compound & space group & system & functional & remark & result \\
\hline
3C-SiC & F-43m & interstitial Na, charge +1 & HSE06 & - & on-site force constant of Na (in any direction) 27.3 eV/Å² \\
C & Fd-3m & $\mathrm{Na_{C}}$ center, neutral, 3 unpaired electrons & PBEsol & from a small supercell, whose images affect the defect strongly; rough, as a distortion around the defect is nearly unstable & on-site force constant of Na (softest direction) 15.7 eV/Å²; on-site force constant of Na (intermediate direction) 18.8 eV/Å²; on-site force constant of Na (stiffest direction) 18.8 eV/Å² \\
zinc-blende BP & F-43m & interstitial Na, charge +1 & PBEsol & - & on-site force constant of Na (in any direction) 19.9 eV/Å² \\
zincblende AlP & F-43m & $\mathrm{Na_{Al}}$ center, charge -2 & r2SCAN & - & on-site force constant of Na (in any direction) 5.3 eV/Å² \\
zinc indium gallium oxide (ZnInGaO$_{4}$) & R3m & $\mathrm{Na_{Zn}}$ center, ordered model, charge -1 & HSE06 & its small supercell probably lowers the symmetry & on-site force constant of Na (softest direction) 6.5 eV/Å²; on-site force constant of Na (intermediate direction) 6.7 eV/Å²; on-site force constant of Na (stiffest direction) 7.8 eV/Å² \\
diamond-cubic Ge & Fd-3m & $\mathrm{Na_{i}}$ center, charge +1 & PBEsol & the host's gap nearly or wholly closes in this functional & on-site force constant of Na (in any direction) 5.9 eV/Å² \\